Calculated properties

PBE+D3(BJ) gives NaLi₅CdCl₈ (space group Immm) (remark: doubtful) a mh* (harmonic average over directions) of 1.797 m_e.

DFT-r2SCAN predicts that Ga₃Al₃As₄P₂ (space group P1) has a mh* (harmonic average over directions) of 0.235 m_e and a mixing enthalpy with respect to Cm GaAlAs₂ and Cm GaAlP₂ of 1.122 meV/atom.